Simulation summary

## 2H-Si, (11-20) in-plane biaxial strain of -2.4%
SCC-DFTB (tight binding) results
energy relative to the unstrained cell: 15.92 meV/atom
mean in-plane stress, positive in tension: -5.318 GPa